Computed values

Calculations on LiCaP (P-62m, No. 189) with r²SCAN yield an energy of formation of -1.2 eV per atom.

With r²SCAN, we obtain for FeScGaAlN4 (I4/mmm) an energy of formation of -0.8 eV per atom.

With HSE, we obtain for KCaGd2Y3O5Cl6 (Cm, No. 8) an energy of formation of -2.9 eV per atom.

Calculations on NaCoTaO4 (Pc) with r2SCAN+U yield an energy of formation of -2.5 eV per atom.

Calculations on YSbSe4 (P-3m1, No. 164) with r2SCAN+rVV10 yield an energy of formation of -0.8 eV per atom.

With r²SCAN, we obtain for ZrFe5Ge (Pmn21, No. 31) an energy of formation of -0.1 eV per atom.

With r2SCAN+U, we obtain for MnGeBO5 (P-1, No. 2) an energy of formation of -2.1 eV per atom.

With HSE, we obtain for Mn6WO12 (R-3, No. 148) an energy of formation of -1.9 eV per atom.

With r2SCAN+U, we obtain for PrEuTiO4 (Pccn, No. 56) an energy of formation of -3.4 eV per atom.

With r²SCAN, we obtain for Nb6C (P-1, No. 2) an energy of formation of -0.2 eV per atom.

With r²SCAN, we obtain for Lu6MnCo9Si2 (P-3m1, No. 164) an energy of formation of -0.3 eV per atom.

With r²SCAN, we obtain for Sc2WCoOs4B2 (P4/mbm) (no spin) an energy of formation of -0.5 eV per atom.